Within r2SCAN meta-GGA, Al2W3O12 (R3) is found to have a calculated direct band gap of 4.91 eV.
Ga₆P₇H₃ (P1) was studied in HSE06 hybrid DFT, where its calculated direct band gap equals 1.50 eV.
BaAu₂F₈ (I422) was studied in HSE06 hybrid DFT, where its calculated direct band gap equals 4.58 eV.
Within HSE06 hybrid DFT, LuMnAsSe (Pmmn) is found to have a calculated direct band gap of 0.70 eV.